{"formula": "YNi4As2", "sg": "P42/mnm", "xc": "r2SCAN", "superconducting temperature at other mu star (0.10) [K]": 0.00, "superconducting temperature at other mu star (0.16) [K]": 0.00}
{"formula": "CuRh2Se4", "sg": "Fd-3m", "xc": "r2SCAN", "superconducting temperature at other mu star (0.10) [K]": 7.0, "superconducting temperature at other mu star (0.16) [K]": 4.2}
{"formula": "Zr3O", "sg": "P6322", "xc": "r2SCAN", "superconducting temperature at other mu star (0.10) [K]": 7.8, "superconducting temperature at other mu star (0.16) [K]": 4.3}
{"formula": "SrPtSb", "sg": "P-6m2", "xc": "PBEsol + SOC", "superconducting temperature at other mu star (0.10) [K]": 1.4, "superconducting temperature at other mu star (0.16) [K]": 0.52}
{"formula": "SrSn", "sg": "Cmcm", "xc": "PBEsol + SOC", "superconducting temperature at other mu star (0.10) [K]": 0.00, "superconducting temperature at other mu star (0.16) [K]": 0.00}
{"formula": "ThMg2", "sg": "Fd-3m", "xc": "r2SCAN", "superconducting temperature at other mu star (0.10) [K]": 2.3, "superconducting temperature at other mu star (0.16) [K]": 1.2}
{"formula": "HfCuSn", "sg": "P63mc", "xc": "r2SCAN", "superconducting temperature at other mu star (0.10) [K]": 0.00, "superconducting temperature at other mu star (0.16) [K]": 0.00}
{"formula": "SrAl4", "sg": "I4/mmm", "xc": "r2SCAN", "superconducting temperature at other mu star (0.10) [K]": 0.25, "superconducting temperature at other mu star (0.16) [K]": 0.00}